Computed values

ordered PtGe0.5Si0.5 (space group Pmn21) by DFT (PBEsol) -> unit-cell edge length a 3.627 Å, lattice parameter b 5.708 Å, c-axis lattice parameter 6.002 Å, density 13.12 g/cm3, ⟨d_NN⟩ 2.459 Å, minimum interatomic distance 2.421 Å
Cl1 Li4 P1 (space group R-3m), (11-20) surface, 10.5 Å film by DFT (PBE) (remark: doubtful: it includes the strain energy of another functional's geometry) -> surface energy γ 0.39 J/m2
HfTe2 (space group P-3m1), Bi substituting for Hf, 1 in 9 by vdW-DF2 -> DOS within ~0.4 eV of E_F 0.257 states/eV per atom
Al1 Bi2 O6 Sc1 (space group R3) by DFT (PBEsol) -> volume 12.2 A^3/atom
O8 Si3 Ti1 (space group Immm), As_O center (site 2 of 3), 1 in 24 by SevenNet-l3i5+D3(BJ) (machine-learned potential) -> substitutional energy 9.35 eV
Ge1 Se1, V_Ge[0] center in a sheet, 36-atom cell by DFT (PBEsol) -> vacuum work function 4.93 eV
CdHg2Te3 (space group Imm2), (010) surface, 20.7 Å film by AM05 -> ionization energy 4.88 eV
Hf1 Se8 Sn3 (space group P-3m1), two-dimensional crystal, 1 layer by HSE06@PBE -> ionization energy 6.47 eV
rock-salt CaTe (space group Fm-3m), (001) surface, 15.7 Å film by WC -> ionization energy 4.51 eV
Pd2Si (space group P-62m) by DFT (PBEsol) -> DOS within ~0.2 eV of E_F 0.236 states/eV per atom
Se8 Sn3 Ta1, In_Sn center (site 1 of 2) in a sheet, 1 in 6 by DFT (PBEsol) -> vacuum work function 5.53 eV
Al4 Li5 (space group P-3m1), Zn_Al center (next to 4 Al and 10 Li), 1 in 16 by DFT (PBEsol) -> unit-cell edge length a 4.421 Å, c-axis lattice parameter 8.319 Å, mean distance between the dopant and its 14 nearest neighbours 2.874 Å, volume change per atom -0.703 %
Se4 Sn1 Ta1 (space group P-3m1) by PBE+D3(BJ) -> DOS within ~0.4 eV of E_F 0.312 states/eV per atom
MoGeSi (space group I4mm), (110) surface, 6.8 Å film by WC -> DOS within ~0.2 eV of E_F 0.699 states/eV per atom
Pt3 Se4 Te2, two-dimensional crystal by DFT (PBEsol) -> formation energy from the elements -0.34 eV atom⁻¹
FeB-type TiSi (space group Pnma), (001) surface, 9.9 Å film by rev-vdW-DF2 (remark: doubtful: it includes the strain energy of another functional's geometry) -> surface energy γ 2.68 J/m2